{"compound": "Au₃Ag₄Cu₂In₃", "space_group": "P3m1", "method": "DFT (r2SCAN)", "volume per atom [Å3/atom]": 17.9}
{"compound": "Nb₈Rh", "space_group": "I4/mmm", "method": "DFT (r2SCAN)", "cell parameter a [angstrom]": 9.752, "c lattice constant [angstrom]": 3.304, "mass density [g/cc]": 8.942, "average distance from each atom to its closest neighbor [angstrom]": 2.809}
{"compound": "Mn₁₄CrCo", "space_group": "P4/mmm", "system": "under 16 GPa pressure", "method": "DFT (r2SCAN)", "density of states N(E) averaged over approximately E_F ± 0.4 eV [states/eV per atom]": 1.252}
{"compound": "VTiCN", "space_group": "R3m", "method": "DFT (r2SCAN)", "density of states N(E) averaged over approximately E_F ± 0.2 eV [states/eV per atom]": 0.414, "Fermi velocity averaged over the Fermi surface [10⁵ m/s]": 4.343}
{"compound": "In₆N₃P₂As", "space_group": "Pmm2", "method": "MS-PBEl", "density of states N(E) averaged over approximately E_F ± 0.4 eV [states/eV per atom]": 0.184}
{"compound": "AgAuAl", "space_group": "Cmcm", "method": "EAM (force field)", "remark": "doubtful: it relaxed to a cell whose proportions differ from the given one's by over 8%", "volume per atom [Å3/atom]": 17.3}
{"compound": "ZrTaCoNi₃", "space_group": "Cc", "method": "DFT (PBEsol)", "density of states N(E) averaged over approximately E_F ± 0.4 eV [states/eV per atom]": 1.109, "energy difference ΔE with respect to the R3m ordered configuration [meV atom⁻¹]": 1.133}
{"compound": "Sr₃Bi₂O₄Te₂", "space_group": "R3̄m", "method": "SevenNet-l3i5+D3(BJ) (machine-learned potential)", "elastic stiffness coefficient c44 [GPa]": 23.52, "ν_VRH": 0.335, "longitudinal acoustic velocity (polycrystalline average) [km s⁻¹]": 3.713, "transverse wave speed c_T in a polycrystalline solid [km s⁻¹]": 1.848, "θ_D from elastic constants [K]": 222.4}
{"compound": "LiNbOsSn", "space_group": "F-43m", "method": "DFT (r2SCAN)", "bulk modulus B_0 [GPa]": 178}
{"compound": "Rh₂ZnPdBi₈", "space_group": "Fmmm", "method": "r2SCAN+D3(BJ)-ATM", "volume per atom [Å3/atom]": 25.7}
{"compound": "BiGaSeO₆", "space_group": "P312", "system": "using the BiGaTeO₆ cell parameters", "method": "DFT (r2SCAN)", "hole effective mass m_h* harmonically averaged over directions [m₀]": 0.611, "G_H [GPa]": 60.97, "polycrystalline Young's modulus (Hill) [GPa]": 155.7, "elastic stiffness coefficient c11 [GPa]": 232.5, "elastic stiffness coefficient c12 [GPa]": 97.85, "elastic stiffness coefficient c13 [GPa]": 61.44}
{"compound": "DyRu₂BP", "space_group": "Cmcm", "method": "MACE-MPA-0 (machine-learned potential)", "bulk modulus B_0 [GPa]": 182}
{"compound": "Ni₄Zn₃", "space_group": "I4/mmm", "method": "hybrid DFT (HSE06)", "remark": "doubtful: it includes the strain energy of another functional's geometry", "enthalpy of formation [eV/atom]": -0.03}
{"compound": "FeSnNi₆", "space_group": "P4/mmm", "method": "DFT (r2SCAN)", "density of states N(E) averaged over approximately E_F ± 0.4 eV [states/eV per atom]": 0.602, "spin polarisation near the Fermi level [%]": -37.17, "maximum site-projected spin moment [μ_B]": 3.211}
{"compound": "InGaNSb", "space_group": "P3m1", "method": "MACE-MPA-0 (machine-learned potential)", "volume per atom [Å3/atom]": 20.9}
{"compound": "Fe₅CoPt₄", "space_group": "Cmmm", "method": "PBEsol+DMFT", "maximum long-time d-shell magnetic moment in the paramagnetic phase [μ_B]": 2.516, "largest equal-time local magnetic moment of any d shell [μ_B]": 2.775}
{"compound": "W4S4Te3Se", "space_group": "Cm", "system": "-0.8% uniaxial strain along [010]", "method": "r2SCAN+D3(BJ)", "volume per atom [Å3/atom]": 20.8}
{"compound": "C₁₄H₂₄N₂NiO₁₅P₄", "space_group": "C2/c", "method": "PBEsol+DMFT", "maximum long-time d-shell magnetic moment in the paramagnetic phase [μ_B]": 1.844, "largest equal-time local magnetic moment of any d shell [μ_B]": 1.889}
{"compound": "PrAg₇O₁₂", "space_group": "Im3̄", "method": "SevenNet-l3i5 (machine-learned potential)", "remark": "without LO-TO splitting", "highest optical phonon frequency at Γ [cm-1]": 490}
{"compound": "In2Al6Sb5As3", "space_group": "P3m1", "system": "-1.5% biaxial strain in the (0001) plane", "method": "DFT (r2SCAN)", "ε_⊥ (normal to the (0001) plane) [%]": 0.693}
{"compound": "Y₂CrMoCSi₂", "space_group": "Cm", "method": "DFT (r2SCAN)", "enthalpy of formation [eV/atom]": -0.63}
{"compound": "AgNi3Cu2", "space_group": "P-3m1", "method": "DFT (r2SCAN)", "bulk modulus B_0 [GPa]": 171}
{"compound": "Nb2MoO8", "space_group": "Cmm2", "method": "DFT (PBEsol)", "hole effective mass m_h* harmonically averaged over directions [m₀]": 2.283}
{"compound": "ScZrBi", "space_group": "I4/mmm", "system": "-3% biaxial strain parallel to (110)", "method": "DFT (r2SCAN)", "density of states N(E) averaged over approximately E_F ± 0.2 eV [states/eV per atom]": 0.997, "total energy per atom referenced to zero strain [meV atom⁻¹]": 24.84, "mean in-plane stress (negative in compression) [GPa]": -5.798}